Simulation summary

compound; space group; case; functional; remark; result
CoFe4Ga5; P4/mmm; +2% biaxial strain in the (001) plane; PBEsol; -; "density of states within about 0.2 eV of the Fermi level 0.974 states/eV per atom; spin polarisation near the Fermi level -66.77 %; largest spin moment on one atom 0.818 μB; energy relative to the unstrained cell 6.466 meV/atom; mean in-plane stress, positive in tension 4.587 GPa"
Fe3MnNi3Pt; Imm2; -; r2SCAN; -; "density of states within about 0.2 eV of the Fermi level 0.672 states/eV per atom; spin polarisation near the Fermi level -65.78 %; largest spin moment on one atom 3.504 μB"
AlNiRu2; Fm-3m; +1% biaxial strain in the (001) plane; WC; -; "density of states within about 0.2 eV of the Fermi level 1.151 states/eV per atom; mean Fermi velocity 2.711 10⁵ m/s"
Au3Pt4Si; P4/mmm; at 9 GPa; WC; -; density of states within about 0.2 eV of the Fermi level 0.503 states/eV per atom
Ir2NiTi; I-4m2; -; LDA; -; "density of states within about 0.2 eV of the Fermi level 1.097 states/eV per atom; mean Fermi velocity 2.338 10⁵ m/s"
Ge2Ir3Ni3Si2; Cm; -; r2SCAN; -; density of states within about 0.2 eV of the Fermi level 0.560 states/eV per atom
BiNiPd6; P4/mmm; -; AM05; -; "density of states within about 0.2 eV of the Fermi level 1.457 states/eV per atom; spin polarisation near the Fermi level -41.87 %; largest spin moment on one atom 0.678 μB"
AuAg2Sn4; C2/m; -; HSE12s; -; density of states within about 0.2 eV of the Fermi level 0.335 states/eV per atom
As2Nb3P2Ta; C2; -; SCAN; -; density of states within about 0.2 eV of the Fermi level 0.137 states/eV per atom
Al5CoCu3Ni; P4mm; -; HSE06; -; "density of states within about 0.2 eV of the Fermi level 0.143 states/eV per atom; spin polarisation near the Fermi level 9.57 %; largest spin moment on one atom 1.154 μB"
Fe4Si4U; I4/m; +2.4% biaxial strain in the (001) plane; r2SCAN; not the ground state; "density of states within about 0.2 eV of the Fermi level 0.760 states/eV per atom; spin polarisation near the Fermi level -34.23 %; largest spin moment on one atom 2.417 μB"
MnPd3Ti4; P4/mmm; -; r2SCAN+rVV10; doubtful: the cells may be in different spin or electronic states, so their differences needn't come from the stated change; density of states within about 0.2 eV of the Fermi level 1.042 states/eV per atom
MgNSc2; P63/mmc; -3% biaxial strain in the (0001) plane; PBEsol; -; "density of states within about 0.2 eV of the Fermi level 0.948 states/eV per atom; energy relative to the unstrained cell 23.72 meV/atom; mean in-plane stress, positive in tension -7.514 GPa"
AlCo4Ga3; R-3m; at 6 GPa; HSE06; -; density of states within about 0.2 eV of the Fermi level 0.243 states/eV per atom
As2PtRb4; R-3m; at 4.5 GPa; LDA; -; density of states within about 0.2 eV of the Fermi level 0.775 states/eV per atom
Al4Co2Fe; I4mm; -; vdW-DF-cx; -; "density of states within about 0.2 eV of the Fermi level 0.511 states/eV per atom; spin polarisation near the Fermi level -11.08 %; largest spin moment on one atom 2.069 μB"